Calculated properties

When the first intermediate in the aqueous cleavage of the Si-O bond of Si(OH)F2-OH by H2PO4⁻ (3 further explicit waters, etchant at 1 mol/L, associative path; at this point: adduct) is calculated with ωB97M-V/SMD//B3LYP-D4, the Si-O Wiberg bond order (bond to the leaving group) is 0.67, the IAO atomic charge at the Si centre is 1.96 e and the IAO charge on the leaving O is -0.88 e.
When the second transition state in the aqueous cleavage of the Si-O bond of Si(OH)2F-OH by HF with HCl (3 further explicit waters, etchant at 1 mol/L, its parts already together, associative path; at this point: H transfer) is calculated with ωB97M-V/SMD//B3LYP-D4, the Si-O Wiberg bond order (bond to the leaving group) is 0.56, the IAO atomic charge at the Si centre is 1.98 e and the IAO charge on the leaving O is -0.76 e.